DFT results

| Compound | Symmetry | System | Method | Remark | Electron effective mass [m0] |
|---|---|---|---|---|---|
| KFeSe<sub>2</sub> | C2/c | under biaxial strain of -0.75% in the (001) plane | LDA | doubtful | 2.01 |
| Cs<sub>2</sub>AuInBr<sub>6</sub> | I4/mmm | - | optB88-vdW | doubtful: the gap is so narrow that the bands may be inverted | 0.32 |
| Al<sub>4</sub>PN<sub>3</sub> | Cm | - | WC | doubtful: the gap is so narrow that the bands may be inverted | 0.26 |
| GaAl3As4 | Cm | +3% shear strain between [001] and [010] | GLLB-SC | - | 0.16 |
| CdMg<sub>5</sub>Te<sub>6</sub> | C2 | - | r²SCAN | - | 0.38 |
| B<sub>2</sub>Al<sub>5</sub>P<sub>2</sub>As<sub>5</sub> | R3m | - | GGA-PBE | - | 0.11 |
| TaNb<sub>2</sub>VO<sub>10</sub> | P-4 | (001) in-plane biaxial strain of -3.6%, no out-of-plane cell relaxation | GGA-PBE | doubtful | 1.23 |
| KSrBr<sub>3</sub> | P4/mbm | lattice fixed to that of KSrCl<sub>3</sub> | PBE+D3+SOC | - | 0.37 |
| LuInTa<sub>2</sub>O<sub>8</sub> | P2 | under biaxial strain of +1.5% in the (001) plane | rSCAN | - | 1.93 |
| Pb<sub>2</sub>ZrTiO<sub>6</sub> | P4/mmm | - | LDA | doubtful | 0.74 |
| ScCu2GaO4 | P-3m1 | - | GGA-PBEsol | - | 0.46 |
| InAl<sub>3</sub>P<sub>4</sub> | R3m | - | GGA-PBE | - | 0.35 |
| Y<sub>2</sub>Sc<sub>3</sub>GaN<sub>6</sub> | C2/m | - | GGA-PBE | - | 0.29 |
| C<sub>5</sub>Si | P3m1 | (0001) in-plane biaxial strain of +1.5%, no out-of-plane cell relaxation | non-SCC DFTB+LJ (tight binding) | - | 0.58 |
| Y<sub>2</sub>InGaO<sub>6</sub> | P-6m2 | lattice fixed to that of Sc<sub>2</sub>InGaO<sub>6</sub> | GGA-PBEsol | - | 0.41 |
| HfZrTi<sub>2</sub>O<sub>8</sub> | Cm | +2.25% [010]/[100] shear strain | GGA-PBEsol | doubtful | 2.22 |